- WO3 (Pm-3m), +1.2% biaxial strain in the (111) plane: PBEsol theoretical direct gap E_g,dir 1.528 eV; vs experiment: unstrained WO3 (P21/c): smallest direct gap = 3.5 eV (direct optical gap, photoelectrochemical)
- Cs2K2Mg4SbP3 (#107), fixed Cs2K2Mg4SbAs3 cell: evGW0@PBEsol theoretical direct gap E_g,dir 1.879 eV